Calculated properties

- reaction TiCpCl3* → TiCpCl2* + Cl* on Si-terminated C54-TiSi2(111) precovered with 5.1 I per nm², periodic surface cell of 1.36 square nanometres: optB88-vdW//rev-vdW-DF2 (remark: the same calculation in rev-vdW-DF2 missed its lab check on clean surfaces' barriers) E_TS − E_IS, with the adsorbed reactant as initial state 0.56 eV
- surface reaction SiFN(CH₃)₂_ads → SiN(CH₃)₂_ads + F_ads on tetragonal MoSi₂(110) terminated by both Mo and Si atoms: optB88-vdW//rev-vdW-DF2 (remark: the same calculation in rev-vdW-DF2 missed its lab check) E_TS − E_IS, with the adsorbed reactant as initial state 0.79 eV
- β-Si₃N₄(0001) with surface densities of 6.0 nm⁻² for NH₂ and 6.0 nm⁻² for NH, band of the N-H stretch of hydrogen-bonded NH bonded to two Si (the higher in wavenumber of 2 such; one mode per cell) at the reacting site after the step N-H* + SiCl4 → N-SiCl3* + HCl, slab model with a cell area of 1.5 nm²: r²SCAN+rVV10 (remark: the product may have lower forms) mean bond distance of the stretching bonds 1.026 Å, longitudinal Cartesian force constant between the bonded atoms 36.0 eV/Å², H-bond length d(H···N) 2.11 Å
- amorphous HfO₂ loaded with 0.8 nm⁻² HCl, starting from the bare surface, recoil ejection of Cl from the surface, topmost Cl, bonded to 1 surface Hf atom, initial velocity along the outward normal, 1.19 nm² supercell, T = 0 K: r²SCAN molecular dynamics (remark: not checked against measurements; it probably comes clear as an ion, and the cost of making it neutral is counted; a learned potential made the glass) outward kinetic energy of escaped chlorine (estimated, 6.135 eV recoil) 0.07 eV
- amorphous Ga-Zn oxide (Ga:Zn = 1:1), Zn atom (bonded to 4 O; 3.11 Å from the defect) at an O vacancy with one H 3.9 Å away (charge -1; as H on metal; the missing O was bonded to 3 Ga; the metals nearest to the vacant site are Ga at 1.3 Å, Ga at 1.5 Å, Zn at 1.8 Å, Zn at 3.2 Å and Zn at 3.3 Å): r2SCAN (remark: such values missed their lab check; a learned potential made the glass; metals trap two of the electrons) ⁶⁷Zn quadrupolar coupling constant C_Q 20.4 MHz, EFG asymmetry parameter η 0.38
- Ga diffusion in bulk hcp Ru: r2SCAN (remark: this method missed its lab check) energy penalty for substitutional occupancy by Ga relative to its most stable state there 0.00 eV, substitutional gallium–ruthenium vacancy pair energy relative to the most stable gallium state there 2.50 eV
- hydrogen-terminated silicon (110) surface (one H per topmost atom) after uptake of 1.6 HF per square nanometer, recoil ejection of SiHF2 from the surface, COM kick to SiHF₂ along the outward normal, 1 Si-Si bond to slab, group's Si at depth 0.91 Å from topmost atom, A_cell = 1.25 nm², T = 0 K: r2SCAN (remark: on a coarse k-mesh that may miss the band edges) computed E_g (slab, before recoil) 2.13 eV
- amorphous multicomponent oxide with In, Ga and Zn cations in a mole ratio of 1:3:2, O atom (bonded to 1 In and 2 Ga; 3.92 Å from the defect) (the lower in shift of 2 such) at interstitial H (charge +1; as a hydroxyl; nearest metals Ga at 2.4 Å, Ga at 2.5 Å, Ga at 2.5 Å, Zn at 2.6 Å and In at 3.1 Å): r2SCAN (remark: not checked against measurements; a learned potential made the glass; without the cell's charged background, about 0.2 eV higher per unit of positive charge; with the core hole its sign may differ) initial-state ΔBE(O 1s) vs. the O mean in the defect-free film -0.07 eV, initial-state ΔBE(O 1s) vs. the same atom without the defect 0.10 eV
- amorphous In-Ga-Zn oxide (In:Ga:Zn = 2:1:3), O atom (bonded to 2 In, 1 Ga and 1 Zn at 1.84 to 2.29 Å), defect-free, quenched sample 5: r2SCAN (remark: such values missed their lab check; a learned potential made the glass) ¹⁷O NMR quadrupolar coupling parameter C_Q -2.27 MHz, EFG asymmetry parameter η 0.59
- dissociation of adsorbed SiH₂I₂ into adsorbed SiH₂I and I on Co/Si-terminated CoSi(100) at a preadsorbed Si coverage of 13.7 nm⁻², periodic surface cell of 1.17 square nanometres: r²SCAN+rVV10//rev-vdW-DF2 (remark: the same calculation in rev-vdW-DF2 missed its lab check on clean surfaces' barriers; the slab's lower magnetic state isn't used; it binds differently on the clean surface) transition-state energy relative to that on the clean surface, both referenced to the gas phase 2.34 eV
- wurtzite GaN (space group P63mc), Ge on Ga's site next to interstitial N, net spin 1 μB at charge +1 and 0 μB at charge 0: DD-r²SCAN (remark: such values missed their lab check) full width at half maximum of the emission band at 0 K for electron capture at charge +1 0.41 eV, emission linewidth at 0 K for hole capture by the 0 charge state 0.47 eV
- the reaction CH3OH* → CH3* + OH* on Ir(111) precovered with 2.5 Me-amd per nm², 1.61 nm² cell, Me-amd: N,N'-dimethylacetamidinate: harmonic transition-state theory on r²SCAN+rVV10//rev-vdW-DF2 (remark: the same calculation in rev-vdW-DF2 missed its lab check on clean surfaces' barriers; a lower path, on which other bonds change too, may exist) 200 °C forward rate constant, log10(k/s⁻¹) -9.5, 300 °C forward rate constant, log10(k/s⁻¹) -5.7, 400 °C forward rate constant, log10(k/s⁻¹) -3.0, log₁₀(k_−1/s⁻¹), reverse step, per site with θ = 1 for each reacting adsorbate, T = 300 °C -7.7, base-10 logarithm of the reaction probability per incident gas molecule at 300 °C, if not blocked by the layer -15.0
- amorphous indium-zinc oxide (1:3 In:Zn), Zn atom (bonded to 5 O; 2.46 Å from the defect) at interstitial H (charge -1; as a hydroxyl; nearest metals Zn at 2.3 Å, Zn at 2.4 Å, Zn at 2.5 Å, Zn at 2.5 Å and Zn at 2.5 Å): r2SCAN (remark: not checked against measurements; a learned potential made the glass; it may ionize in a larger cell; metals trap two of the electrons, and in HSE06 such forms are almost never as stable as charge +1; without the cell's charged background, about 0.2 eV higher per unit of positive charge; with the core hole its sign may differ) initial-state ΔBE(Zn 1s) vs. the Zn mean in the defect-free film -0.03 eV, initial-state ΔBE(Zn 1s) vs. the same atom without the defect 0.11 eV
- elementary step CH₃CH₂OH* → CH₃CH₂O* + H* on (CH₃)₃CN-covered Mo(110) with 2.9 preadsorbed (CH₃)₃CN per nm², periodic surface cell of 1.75 square nanometres: harmonic transition-state theory on RPBE//rev-vdW-DF2 log₁₀(k_−1/s⁻¹), reverse step, per site with θ = 1 for each reacting adsorbate, T = 300 °C -1.1
- Mn-for-Si substitution at the CSL interface of tetragonal MoSi₂(110) and WC-type TaN(0001) (Ta-terminated), area per solute 0.71 nm², supercell with 4:9 surface cells, rotation angle 0.1°, in-plane strains in TaN of 2.8% and 2.5%: PBEsol (remark: the same calculation in r2SCAN missed its lab check; an idealized interface, with no sites tried inside the TaN; the conductor would break within itself first) Rice-Wang change in work of separation per solute atom, solute on the MoSi₂ fracture surface (negative if embrittling) -0.12 eV
- gaseous Ta(OH)Br4: ωB97X-D3(BJ) magnitude of the dipole moment 1.47 D